First-principles data

- non-crystalline Ga-Zn oxide of metal composition Ga:Zn = 2:1, O atom (bonded to 2 Ga and 1 Zn at 1.84 to 1.97 Å), defect-free quenched configuration #2: LAK on r2SCAN geometries (remark: such values missed their lab check; a learned potential made the glass) ¹⁷O quadrupole coupling constant (C_Q) 5.00 MHz
- HF-adsorbed a-InGaZnO₄ (7.7 HF/nm², initially bare surface), reaction HF(g) → HF(surface, split or whole), simulation cell with a 1.16 nm² cross-section parallel to the surface: RPBE//r2SCAN+rVV10 (remark: not checked against measurements; a rebuilt layer, which a real surface needn't reach; one patch of a glass that a learned potential made) cumulative average reaction energy up to this coverage, starting from zero -0.96 eV, average reaction energy from 6.0 per nm² to this coverage -0.61 eV
- MoO₂Cl₂ adsorbate on a hydroxylated monoclinic HfO₂(1̄11) surface with terminal and bridging OH coverages of 2.3 and 2.3 per nm², respectively, non-dissociative adsorption, θ = 0.76 nm⁻²: rev-vdW-DF2//r2SCAN+rVV10 (remark: not checked against measurements) adsorption energy (negative if bound) -1.90 eV
- amorphous In-Sn-Zn-O (In:Sn:Zn = 3:1:2): DD-PBE0 (remark: a learned potential made the glass; not checked against measurements; larger cells give narrower gaps) calculated band gap counting localized tail states as band states 2.79 eV
- reaction Al(Cp)* → Al* + (Cp)* on Al/Sc-terminated Al3Sc(111): RPBE//rev-vdW-DF2 (remark: this method puts whole depositions too far uphill) energy change of the surface reaction, each species adsorbed on its own -0.05 eV
- the gas-phase reaction BH2(NiPr2) → BH2 + NiPr2: PBE0-D3(BJ) (remark: not checked against measurements) bond-breaking enthalpy at 298 K 533.3 kJ/mol, ΔS(298 K, 1 bar) for the reaction 185 J/(mol K)
- wurtzite AlN with Sr on 8.33% of the cation sites and Zr on 8.33% of the cation sites, stress-free, one quasi-random Al40Sr4Zr4N48 cell, single domain: DFT (PBEsol) (remark: the same calculation in r2SCAN+rVV10 missed its lab check) piezoelectric tensor component d33 9.0 pm/V, piezoelectric tensor component d31 -3.8 pm/V, piezoelectric tensor component d15 -4.8 pm/V, d33,f (clamped film, along c) 5.87 pm/V
- hexagonal wurtzite AlN containing lanthanum on 25% of cation sites, arranged as whole columns along [0001], unstrained Al₃₆La₁₂N₄₈ supercell: DFT (PBEsol) (remark: not checked against measurements) cell parameter a 3.309 Å, cell parameter c 5.264 Å
- OH-terminated SiO₂(101) (α-cristobalite, single silanols, 4.9 OH nm⁻²), etch step (*CH2)(*O)2SiF + HF(g) + NH3(g) → (*CH2)(*O)SiF2 + *OH + NH3(g) (HF breaking the Si-O back bond, with NH3 as the proton's relay; CH2 in place of one of the site's O neighbours), computational cell spanning 1.63 nm² in the surface plane: RPBE//r2SCAN+rVV10 (remark: not checked against measurements; a lower adsorbed state, with the proton already passed, may exist) simultaneous adsorption energy of both reactant molecules (below zero when bound) -1.02 eV
- the gas-phase reaction HF + cyclo[OSiH2OSiH2] → HOSiH2OSiH2F, second reactant: a molecular model of a siloxane ring of two Si; surface modeled: silica: transition-state theory with Eckart tunneling on r2SCAN-D4//ωB97X-D3(BJ) (remark: not checked against measurements) log10(k_∞/cm³ molecule⁻¹ s⁻¹) at 100 °C -15.1, log10(k_∞/cm³ molecule⁻¹ s⁻¹) at 200 °C -14.5, log10(k_∞/cm³ molecule⁻¹ s⁻¹) at 300 °C -14.2, log10(k_∞/cm³ molecule⁻¹ s⁻¹) at 400 °C -13.9
- reaction Cu(iPr-amd)* + O* → Cu* + CH3CH(CH3)NC(CH3)(O)NCH(CH3)CH3* on Cu(111), iPr-amd: N,N'-diisopropylacetamidinate: RPBE//rev-vdW-DF2 (remark: this method puts whole depositions too far uphill) energy change of the surface reaction, each species adsorbed on its own 1.98 eV
- gaseous phenol, C atom (bonded to H and 2 C; the highest in binding energy of 3 such; one of 2 alike), isolated molecule: r2SCAN on r2SCAN+rVV10 geometries net Bader charge of the carbon atom in the ground state -0.14 e, Bader charge of C with the core hole (hole charge included) -1.20 e, max–min spread in initial-state C 1s chemical shifts among like atoms 0.05 eV
- bare NiSi(010) surface, indexed in Pnma with b as the shortest axis, reaction RuO4 → RuO3* + O*, cell footprint 1.13 nm²: optB88-vdW//r2SCAN+rVV10 (remark: not checked against measurements; a structure isn't fully relaxed; other bonds change too; the slab has a lower form) reaction energy to the adsorbed products relative to the separated reactants (annealed surface) -8.39 eV
- HF-assisted hydrolysis of the Si–N bond in the silicon nitride cluster model Si(NHSiH₃)₂F-NHSiH₃ in aqueous solution, extra explicit waters: 3, etchant: 1 M, mechanism: associative, path: alternative to the lowest found: r2SCAN-D4/SMD//B3LYP-D4 (remark: this method missed its lab check; ωB97M-V's Si-N barriers are far below those from measured etch rates) overall free-energy barrier ΔG‡ (25 °C, largest climb from the reactants or any earlier minimum) 54.9 kJ/mol
- Si0.5Ge0.5(100)-(2×1), with one H on each dimer atom, Si atom (in SiH2; bonded to 2 H, and to Si and Ge of the surface) of reacted SiH2 (inserted into a surface Ge-Si bond), coverage 0.82 per nm²: PBEsol ΔSCF on r2SCAN+rVV10 geometries (remark: not checked against measurements; one random arrangement of the alloy; other products may be lower) Si 2p3/2 core-level shift with respect to Si bound to 2 H atoms in gaseous SiH₂ -3.93 eV
- Ru(acac)3 adsorbed on β-Si3N4(0001) with 6.0 F and 6.0 NH per nm², non-dissociative adsorption, θ = 0.67 nm⁻²: r2SCAN+rVV10 (remark: not checked against measurements) adsorption energy (negative if bound) -0.72 eV